formula  case  theory  remark  result
bare Ru(0001)  tris(acetylacetonato)rhodium adsorbed on a full inhibitor layer of aniline (bound by aniline → C6H6N* + ½ H2; 1.9 per nm²), less one molecule per cell,, 1.57 nm² cell  transition-state theory on r2SCAN+rVV10  not checked against measurements; with estimated vibrations  Arrhenius activation energy for molecular desorption (250 °C) 2.08 eV; log10 of the desorption prefactor of the molecularly adsorbed species in s⁻¹ at 250 °C 22.8; decadic logarithm of the molecular desorption rate constant in s⁻¹ at 150 °C -2.1; decadic logarithm of the molecular desorption rate constant in s⁻¹ at 250 °C 2.7; decadic logarithm of the molecular desorption rate constant in s⁻¹ at 350 °C 5.9
amorphous MoO3 with 4.1 OH per nm² (a model of molybdenum's native oxide)  reaction MoCl5 → MoCl4* + Cl* at a full inhibitor layer of acetic acid (bound by AcOH + OH* → C2H3O2* + H2O; 4.1 per nm²), 1.46 nm² cell, gas at 10 Pa  transition-state theory on r2SCAN+rVV10  not checked against measurements; a product has no bond to the surface, and might desorb; a structure isn't fully relaxed; from a constrained structure, not a true saddle; may be too low, as electrons probably enter the slab's coarsely sampled conduction band; one patch of a glass that a learned potential made; the reference layer relaxed to a lower form; the top may be a constrained point on the way into the layer; with estimated vibrations  lg(k_rev/s⁻¹), T = 400 °C 6.4
bare C54 TiSi₂(001) surface  reaction [C2H5O]* + Hf(NMe2)4 → NMe2* + [C2H5O]Hf(NMe2)3 (Hf(NMe2)4 = tetrakis(dimethylamido)hafnium) at a full inhibitor layer of ethanol (bound by EtOH → C2H5O* + H*; 5.1 per nm²), less one molecule per cell,, 1.57 nm² supercell  rev-vdW-DF2//r2SCAN+rVV10  not checked against measurements; other bonds change too; the slab has a lower form  reaction energy from the separated reactants to the adsorbed products 0.83 eV; reaction energy from the separated reactants to the separated products 0.06 eV
clean TiN(100)  reaction Ru(EtCp)(NC4H4) → Ru(NC4H4)* + EtCp* (Ru(EtCp)(NC4H4) = (ethylcyclopentadienyl)(pyrrolyl)ruthenium), 1.16 nm² supercell  rev-vdW-DF2//r2SCAN+rVV10  r2SCAN+rVV10 missed its lab check on barriers; a lower, reacted state exists; crowded by its periodic images  activation energy Ea referenced to the adsorbed state 1.65 eV
a-SiO₂ (4.1 OH/nm²) bearing O-Co(C₅H₅)* formed by O-H* + Cp2Co → O-Co(C₅H₅)* + CpH  H2 adsorbed, 1.45 nm² slab cell, gas phase at 10 Pa  transition-state theory on rev-vdW-DF2//r2SCAN+rVV10  not checked against measurements; one patch of a glass that a learned potential made; the precursor's own reaction is doubtful; the slab has a lower form  log10 of the equilibrium fractional coverage of the molecular (non-dissociated) precursor state at 250 °C, ignoring its reactions -3.1
Si₀.₅Ge₀.₅(100) with OH on each dimer's Si and H on its Ge, on alternate sides of the row  HfCl4 adsorbed, 1.22 nm² slab cell, gas phase at 10 Pa  transition-state theory on ωB97M-V//r2SCAN+rVV10  not checked against measurements; one random arrangement of the alloy  log10 of the equilibrium fractional coverage of the molecular (non-dissociated) precursor state at 250 °C, ignoring its reactions -1.1
amorphous Si3N4 with 4.3 NH2 and 4.3 NH per nm²  reaction N-H* + MoCl5 → N-MoCl4* + HCl at a full inhibitor layer of phenol (bound by phenol → C6H5O* + H*; 1.7 per nm²), less one molecule per cell,, 1.16 nm² cell, gas at 10 Pa  transition-state theory on r2SCAN+rVV10  not checked against measurements; its edge-sharing tetrahedra may be unusually reactive; its electronic state is in doubt; one patch of a glass that a learned potential made; the slab has a lower form; with estimated vibrations  Arrhenius activation energy of the surface reaction starting from the adsorbed state at 400 °C 0.69 eV; log10 of the forward prefactor in s⁻¹ at 400 °C, with the adsorbed state as the initial state 13.2; base-10 logarithm of the unimolecular rate constant from the adsorbed state in s⁻¹ at 400 °C 8.0
bare Co(0001)  tricarbonyl(trimethylenemethane)ruthenium adsorbed on a full inhibitor layer of butanal (bound by butanal → C4H7O* + ½ H2; 6.1 per nm²), less one molecule per cell,, 1.47 nm² cell  rev-vdW-DF2//r2SCAN+rVV10  not checked against measurements; the reference layer relaxed to a lower form  energy change on adsorption of the intact molecule (negative if bound) -0.32 eV
clean Ir(111)  reaction HfCp(NMe2)3 → C11H22HfN3* + H* (by C-H scission; HfCp(NMe2)3 = (cyclopentadienyl)tris(dimethylamido)hafnium), 1.02 nm² supercell  optB88-vdW//r2SCAN+rVV10  r2SCAN+rVV10 missed its lab check on barriers; crowded by its periodic images; the adsorbed molecule has a nearly broken bond  activation energy Ea referenced to the adsorbed state 1.07 eV
amorphous HfO₂ with 6.7 OH/nm²  reaction MoO2Cl2 → MoO2Cl* + Cl* at a full inhibitor layer of acetylacetone (enol) (bound by Hacac + OH* → C5H7O2* + H2O; 3.3 per nm²), less one molecule per cell,, 1.19 nm² slab cell, gas phase at 10 Pa  transition-state theory on r2SCAN+rVV10  not checked against measurements; from a constrained structure, not a true saddle; one patch of a glass that a learned potential made; the inhibitors move aside, over an unknown barrier; the product can fall back, so it assumes a further step that takes 1 s; the top may be a constrained point on the way into the layer; the top of the way in, as none of the reaction's own was located; with estimated vibrations  log₁₀ of the net reaction rate per surface site (s⁻¹) at 250 °C, side reactions ignored -1.5
W-terminated WC(0001), bare  reaction MoCl5 → MoCl4* + Cl* at a full inhibitor layer of (dimethylamino)trimethylsilane (bound by SiMe3(NMe2) → SiC4H12N* + CH3*; 1.1 per nm²), 0.88 nm² supercell  r2SCAN+rVV10  not checked against measurements; other bonds change too  reaction energy from the separated reactants to the adsorbed products -4.84 eV
clean Mo(110)  Mo(CO)6 adsorbed on a full inhibitor layer of hexanethiol (bound by HexSH → C6H13S* + ½ H2; 5.9 per nm²), 1.54 nm² supercell  r2SCAN+rVV10  not checked against measurements  energy change on adsorption of the intact molecule (negative if bound) -0.38 eV
clean Cu(111)  reaction C12H28NSi* + H2O → SiMe2(nOct)(NMe2) + OH* at a full inhibitor layer of (dimethylamino)dimethyl(octyl)silane (bound by SiMe2(nOct)(NMe2) → SiC12H28N* + ½ H2; 1.3 per nm²), 1.48 nm² supercell  r2SCAN+rVV10  crowded by its periodic images  Bader partial charge on the reacting C atom in the transition-state structure -1.17 e; Bader partial charge on the reacting N atom in the transition-state structure -1.42 e; Bader partial charge on the reacting O atom in the transition-state structure -1.17 e; Bader partial charge on the reacting H atom in the transition-state structure 0.46 e
(0001)-oriented 4H-SiC whose topmost Si atoms each carry one OH  reaction Ru(PhEt)(Et-chd) → Ru(PhEt)* + Et-chd (with further changes of bonds; Ru(PhEt)(Et-chd) = (1-ethyl-1,4-cyclohexadiene)(ethylbenzene)ruthenium), 0.98 nm² supercell  HSE06-D3(BJ)//r2SCAN+rVV10  not checked against measurements; on the hexagonally stacked one of this polytype's two terraces; other bonds change too  reaction energy from the separated reactants to the separated products 1.80 eV
hydroxylated monoclinic ZrO2(-111), with 4.5 bridging OH per nm², carrying the product of O-H* + Ru(EtCp)(dmpd) → O-Ru(EtCp)* + Hdmpd  reaction Ru(EtCp)* + H2 → RuH* + EtCpH, 1.33 nm² supercell  rev-vdW-DF2//r2SCAN+rVV10  not checked against measurements; a barrierless path may exist; from a constrained structure, not a true saddle  transition-state energy relative to the separated reactants 0.21 eV
bare W(110)  reaction [C4H9S]* + Mo(NMe2)4 → NMe2* + [C4H9S]Mo(NMe2)3 (Mo(NMe2)4 = tetrakis(dimethylamido)molybdenum) at a full inhibitor layer of butanethiol (bound by BuSH → C4H9S* + ½ H2; 6.1 per nm²), 1.48 nm² cell, gas at 10 Pa  transition-state theory on rev-vdW-DF2//r2SCAN+rVV10  not checked against measurements; a structure isn't fully relaxed; an inhibitor lifts off the surface, over an unknown barrier; from a constrained structure, not a true saddle; its electronic state is in doubt; the final products' energy is unknown; with estimated vibrations  log₁₀ of the net reaction rate per surface site (s⁻¹) at 150 °C, side reactions ignored -100.0; log₁₀ of the net reaction rate per surface site (s⁻¹) at 250 °C, side reactions ignored -82.1; log₁₀ of the net reaction rate per surface site (s⁻¹) at 350 °C, side reactions ignored -69.9